Calculated properties

amorphous InGaZnO4 with 6.9 OH per nm², Cl atom (in Cl5Si2; bonded to Si; one of 5 alike) of the adsorbed product of the step O-H* + Si2Cl6 → O-Si(SiCl3)Cl2* + HCl (SiCl3 = trichlorosilyl), coverage 0.86 per nm² / PBEsol ΔSCF on r2SCAN+rVV10 geometries (remark: not checked against measurements; one small patch, and a learned potential made the glass; the surface is metastable, as it has a lower form; the product may have lower forms) / core-level Cl 2p3/2 binding-energy shift (relative to Cl bonded to Si in gaseous Si2Cl6): -1.41 eV
hydroxylated m-HfO2(-111) with terminal and bridging OH coverages of 2.3 and 2.3 nm⁻², Cl atom (bonded to Ta; Cl-Ta 2.33 Å) of intact adsorbed TaCl5, adsorbed at an areal density of 0.76/nm² / PBEsol ΔSCF on r2SCAN+rVV10 geometries (remark: not checked against measurements; a bond of the surface opens) / core-level Cl 2p3/2 binding-energy shift (relative to Cl bonded to Ta in gaseous TaCl5, 2.27 Å from its heavy neighbour): -2.60 eV